{"formula": "lone Cr adatom at a square-microfaceted A step on Pt(111)", "xc": "transition-state theory on r²SCAN+rVV10 with PBEsol's prefactor", "remark": "this method missed its lab check on barriers; the slab's magnetism may be an artefact; the prefactor is assumed, and may be tenfold off", "Γex per path for step descent at 25 °C [s⁻¹]": 1.9e+06, "Γex per path for step descent at 100 °C [s⁻¹]": 3.2e+07, "Γex per path for step descent at 250 °C [s⁻¹]": 8.2e+08, "Γex per path for step descent at 400 °C [s⁻¹]": 5e+09}